Calculated properties

(110)-oriented MnRh5In4 surface (P4/mmm), film thickness 4.5 Å / r2SCAN / density of states within about 0.2 eV of the Fermi level: 0.673 states/eV per atom / spin polarisation near the Fermi level: 0.32 % / largest spin moment on one atom: 4.142 μB
Ba8AuIn2 (C2/m), (001) surface, 22.7 Å film / GAM / density of states within about 0.2 eV of the Fermi level: 1.322 states/eV per atom
Zr2NbSe6 (C2/m), 2D form, 1-layer-thick film / LDA / density of states within about 0.2 eV of the Fermi level: 0.391 states/eV per atom
(001)-oriented Ta6Cr5Mn surface (Immm), film thickness 6.5 Å / HSE06 / density of states within about 0.2 eV of the Fermi level: 0.603 states/eV per atom / largest spin moment on one atom: 3.043 μB
MnCoO4 (C2/m), 2D form, N = 3 layers / optB86b-vdW (remark: doubtful) / density of states within about 0.2 eV of the Fermi level: 0.464 states/eV per atom / spin polarisation near the Fermi level: 94.70 % / largest spin moment on one atom: 2.642 μB
(100)-oriented Hf2TiNbN4 surface (I-4m2), film thickness 4.4 Å / r2SCAN / density of states within about 0.2 eV of the Fermi level: 0.443 states/eV per atom
(001)-oriented PtAu5Cu6 surface (Immm), film thickness 17.7 Å / HSE06 / density of states within about 0.2 eV of the Fermi level: 0.210 states/eV per atom
(100)-oriented ordered Ba0.5Ca0.5 surface (P4/nmm), film thickness 14.0 Å / MS0 / density of states within about 0.2 eV of the Fermi level: 1.115 states/eV per atom
(110)-oriented VNbO4 surface (C2/m), film thickness 7.3 Å / PBEsol / density of states within about 0.2 eV of the Fermi level: 0.460 states/eV per atom / spin polarisation near the Fermi level: 99.85 % / largest spin moment on one atom: 1.425 μB
AuSn4, (010) film, about 12 Å thick, with In for the outermost Sn / r2SCAN (remark: doubtful) / density of states within about 0.2 eV of the Fermi level: 0.454 states/eV per atom
Au5Ag, (10-10)-oriented slab, t_film ≈ 9 Å, surface ∥ parent {11-20}_hex, Mg replacing the outermost Au / HSE06 (remark: doubtful) / density of states within about 0.2 eV of the Fermi level: 0.313 states/eV per atom
(10-10)-oriented Mg3RhPt2 surface (P-3m1), film thickness 3.8 Å / LDA (remark: doubtful) / density of states within about 0.2 eV of the Fermi level: 0.798 states/eV per atom
CaScAu4 (P4/mmm) / PBEsol / density of states within about 0.2 eV of the Fermi level: 0.459 states/eV per atom
(10-10)-oriented Rh2Co surface (P-3m1), film thickness 6.8 Å / HSE06 / density of states within about 0.2 eV of the Fermi level: 0.484 states/eV per atom / spin polarisation near the Fermi level: -38.38 % / largest spin moment on one atom: 2.339 μB
(110)-oriented Ir3Ni7 surface (C2/m), film thickness 10.4 Å / r²SCAN+rVV10 / density of states within about 0.2 eV of the Fermi level: 1.767 states/eV per atom
(100)-oriented MnFe3Co surface (Imm2), film thickness 3.6 Å / HSE06 / density of states within about 0.2 eV of the Fermi level: 0.218 states/eV per atom / spin polarisation near the Fermi level: -0.24 % / largest spin moment on one atom: 4.050 μB
ordered TiS0.5Te1.5 (Pm), 2D form, N = 2 layers / r²SCAN+D3(BJ) / density of states within about 0.2 eV of the Fermi level: 0.332 states/eV per atom
(100)-oriented Fe2TlS2 surface (I4/mmm), film thickness 7.3 Å / vdW-DF-cx / density of states within about 0.2 eV of the Fermi level: 0.621 states/eV per atom
(10-10)-oriented HfRh3Ge2 surface (P6_3/mmc), film thickness 11.0 Å / r2SCAN / density of states within about 0.2 eV of the Fermi level: 0.369 states/eV per atom
(11-20)-oriented Ti3WAl2C2 surface (P3m1), film thickness 4.5 Å / HSE06 / density of states within about 0.2 eV of the Fermi level: 0.510 states/eV per atom
MgYSc4 (P4/mmm) / r²SCAN+D3(BJ)+SOC / density of states within about 0.2 eV of the Fermi level: 1.544 states/eV per atom
(111)-oriented L12 AgCu3 surface (Pm-3m), film thickness 6.4 Å / LDA (remark: doubtful: the k-mesh, or the interpolation on it, may be too coarse) / density of states within about 0.2 eV of the Fermi level: 0.571 states/eV per atom
(001)-oriented EuPtGe surface (P2_13), film thickness 6.5 Å / PBEsol / density of states within about 0.2 eV of the Fermi level: 2.511 states/eV per atom / spin polarisation near the Fermi level: 77.65 % / largest spin moment on one atom: 6.784 μB
(11-20)-oriented CoNiCu3 surface (R3m), film thickness 3.7 Å / r²SCAN+rVV10 / density of states within about 0.2 eV of the Fermi level: 0.572 states/eV per atom / spin polarisation near the Fermi level: -45.60 % / largest spin moment on one atom: 2.081 μB
Pt2Au (I4/mmm), (110) surface, 7.9 Å film / r²SCAN+SOC / density of states within about 0.2 eV of the Fermi level: 1.081 states/eV per atom
RuPdGa2, (110)-oriented slab, t ≈ 9 Å, outermost Ga atoms replaced with In / HSE06 / density of states within about 0.2 eV of the Fermi level: 0.304 states/eV per atom
(101)-oriented Ta3Mo surface (P4/nmm), film thickness 9.4 Å / r²SCAN+SOC / density of states within about 0.2 eV of the Fermi level: 0.906 states/eV per atom
W6Ag, (110)-oriented slab, ~8 Å slab cut parallel to the {521} planes of the cubic parent structure / LDA / density of states within about 0.2 eV of the Fermi level: 0.867 states/eV per atom
MnCo2 (Cmcm) / vdW-DF2 / density of states within about 0.2 eV of the Fermi level: 1.192 states/eV per atom
(110)-oriented Y5Ru4Ni surface (P4/mmm), film thickness 7.1 Å / OFR2 / density of states within about 0.2 eV of the Fermi level: 1.151 states/eV per atom
LaSnO, (100) film, about 10 Å thick (on the ordered crystal's own axes) / PBEsol+U (remark: doubtful) / density of states within about 0.2 eV of the Fermi level: 0.239 states/eV per atom
(100)-oriented Pt5Al surface (C2/m), film thickness 22.9 Å / HSE06 / density of states within about 0.2 eV of the Fermi level: 0.564 states/eV per atom